Calculated properties

| Formula | Symmetry | Method | Bulk modulus B [GPa] |
|---|---|---|---|
| CaMgPtGe2 | No. 119 | DFT-PBEsol | 85 |
| CaCdZnS3 | No. 8 | PET-OMAD-S (machine-learned potential) | 56 |